Computed values

formula & space group & method & result \\
\hline
ZrCl4 & P2/c & r²SCAN+rVV10 & electron density of states mass 6.9 m_e; effective density of conduction states at 300 K 4.5e+20 per cm³; distance to the next conduction band 0.00 eV; hole mass 2.6 m_e; hole density of states mass 5.3 m_e; effective density of valence states at 300 K 3.1e+20 per cm³ \\
CsAgF5 & Immm & r2SCAN & electron density of states mass 2.5 m_e; effective density of conduction states at 300 K 9.8e+19 per cm³; distance to the next conduction band of its spin 1.20 eV; hole mass 0.13 m_e; hole density of states mass 2.4 m_e; effective density of valence states at 300 K 9.2e+19 per cm³ \\